crystal & system & functional & result \\
\hline
Bi2 Pb1 Se4 & isolated sheet, +3% in-plane uniaxial strain perpendicular to the shortest lattice vector, other dimensions fixed & GGA-PBE & calculated minimum direct energy gap 1.166 eV \\
tungsten(IV) sulfide & isolated sheet, using the WSe₂ cell parameters & HSEsol & CBM depth below vacuum 4.65 eV \\